DFT results

bixbyite In2O3 [Ia-3], Zr on In's site next to interstitial O, in its lowest form at each charge
functional: DD-r²SCAN
remark: not checked against measurements
lowest principal value of the defect elastic dipole, q = -1, Fermi energy at the valence-band maximum (expansion positive): 4.7 eV
P2 (principal elastic dipole components ordered P1 ≤ P2 ≤ P3, positive = expansive), q = -1, EF = E_VBM: 9.8 eV
largest principal elastic dipole component, q = -1, Fermi level referenced to and set at the VBM (positive sign for lattice dilation): 10.4 eV